wurtzite ZnTe (P63mc), +2% uniaxial strain along [11-20] / LDA / mean electron effective mass: 0.08 m_e; vs experimental value: unstrained ZnTe (cubic (Td), F-43m): electron mass = 0.12 m_e (single crystal)
InScCS (No. 10), +1.5% [001] uniaxial strain, lateral dimensions fixed / HSE06 / density of states within about 0.2 eV of the Fermi level: 0.080 states/eV per atom
Ga2In3As5 (No. 5), +2.4% biaxial (100) strain at constant perpendicular cell length / PBEsol / theoretical band gap: 0.00 eV
Ni3Ti-type Pt3Ti / mBEEF / density of states within about 0.4 eV of the Fermi level: 0.490 states/eV per atom
SrAuSn3 (I4mm) / HSE06 / density of states within about 0.2 eV of the Fermi level: 0.249 states/eV per atom
SnCd3Te4 (No. 221), strained +2.25% in shear between [110] and [001] / CHGNet 0.3.0 (machine-learned potential) / energy relative to the unstrained cell: 0.313 meV/atom / shear stress: 0.143 GPa
C18H14O2Se2 (No. 2) / LDA (remark: doubtful: it includes the strain energy of another functional's geometry) / formation energy: -0.01 eV/atom
Ru4CoNi3 (Imm2), at 20 GPa / r2SCAN / volume: 11.5 Å³/atom